Computed values

DFT (r2SCAN) gives TiW [P21/m] an average Bader volume of Ti of 11.2 Å³ and an average Bader volume of W of 21.1 Å³.
r2SCAN+rVV10 predicts that C4H4ON2S [P-1] has a modulus of the sulfur nuclear quadrupole coupling e²Qq/h of 35.3 MHz and a highest S NQR frequency of 18.7 MHz.
DFT (r2SCAN) predicts that Zr<sub>5</sub>Au<sub>4</sub>In [#123] has an interband ε<sub>2</sub> at 0.5 eV of 72, an interband ε<sub>2</sub> at 0.75 eV of 47, an interband ε<sub>2</sub> at 1 eV of 32, an interband ε<sub>2</sub> at 1.25 eV of 22, an interband ε<sub>2</sub> at 1.5 eV of 14 and an interband ε<sub>2</sub> at 2 eV of 11.
DFT (r2SCAN) gives MgCuAu3 [C2/c] an intensity reflection coefficient at 450 nm of 57 %, an intensity reflection coefficient at 550 nm of 68 %, an intensity reflection coefficient at 633 nm of 83 % and an intensity reflection coefficient at 650 nm of 84 %.
DFT (r2SCAN) predicts that RaSrCe<sub>2</sub>O<sub>6</sub> [#11] has an average Ra Bader charge of 1.60 e, an average Sr Bader charge of 1.63 e, an average Ce Bader charge of 2.32 e and an average O Bader charge of -1.31 e.
hybrid DFT (HSE06) predicts that EuY<sub>4</sub>S<sub>5</sub> [#166] has a calculated bandgap energy of 0.0 eV.
DFT (r2SCAN) gives VCoP [#62] an elastic constant C<sub>11</sub> of 370 GPa, an elastic constant C<sub>12</sub> of 139 GPa, an elastic constant C<sub>13</sub> of 114 GPa, an elastic constant C<sub>22</sub> of 351 GPa, an elastic constant C<sub>23</sub> of 125 GPa and an elastic constant C<sub>33</sub> of 451 GPa.
DFT (r2SCAN) predicts that KAgC<sub>2</sub> [#123] has an average Bader volume of K of 22.5 Å³, an average Bader volume of Ag of 35.7 Å³ and an average Bader volume of C of 17.8 Å³.
DFT (r2SCAN) predicts that LaPuN<sub>2</sub>I [#11] has a number of electrons in occupied 5d states per La atom of 1.5, a centroid of the occupied La 5d PDOS (E<sub>VBM</sub> = 0) of -2.79 eV, a number of electrons in occupied 4f states per La atom of 0.2, a centroid of the occupied La 4f PDOS (E<sub>VBM</sub> = 0) of -1.97 eV, a number of electrons in occupied 6d states per Pu atom of 1.8 and a centroid of the occupied Pu 6d PDOS (E<sub>VBM</sub> = 0) of -3.09 eV.
DFT (r2SCAN) predicts that Ca<sub>4</sub>RhIr [#15] has a CIELAB lightness L* of 74, a CIE 1976 a* coordinate of 2, a CIE b* of 3 and a CIELAB chroma of 4.
DFT (r2SCAN) predicts that LiBaScF<sub>6</sub> [#163] has an electric field gradient V<sub>zz</sub> at Li of -0.049 ×10²¹ V/m², a η<sub>Q</sub>(Li) of 0.00, a modulus of the lithium nuclear quadrupole coupling e²Qq/h of 0.047 MHz, a highest Li NQR frequency of 0.024 MHz, an electric field gradient V<sub>zz</sub> at Ba of -6.83 ×10²¹ V/m² and a η<sub>Q</sub>(Ba) of 0.00.
hybrid DFT (HSE06) predicts that Rb<sub>4</sub>Ce<sub>3</sub>DyS<sub>8</sub> [#166] (remark: 4f levels left out) has a calculated bandgap energy of 2.9 eV.
DFT (r2SCAN) gives MgNiRhGe [F-43m] an absorption cross section per unit volume of a small sphere in water from 400 to 700 nm of 19 μm²/μm³ and an absorption cross section per unit volume of a small sphere in water from 700 to 1350 nm of 9.7 μm²/μm³.
r2SCAN shifted to the HSE06 gap gives InGa<sub>2</sub>N<sub>3</sub> [#9] a calculated offset of the absorption onset above the band gap of 0.03 eV, a photon energy at which the direct absorption coefficient reaches 10 μm⁻¹ of 3.01 eV, a direct-transition absorption coefficient α(589 nm) of 3.9 per μm and an ideal PCE at 0.5 μm absorber thickness (direct transitions only) of 23.5 %.
DFT (r2SCAN) predicts that TiRu3Be8 [P3m1] has an average Bader volume of Ti of 9.1 Å³, an average Bader volume of Ru of 22.0 Å³ and an average Bader volume of Be of 3.0 Å³.
DFT (r2SCAN) predicts that Ca<sub>2</sub>Ta<sub>2</sub>O<sub>7</sub> [#4] has a m<sub>e</sub>* of 1.50 m₀.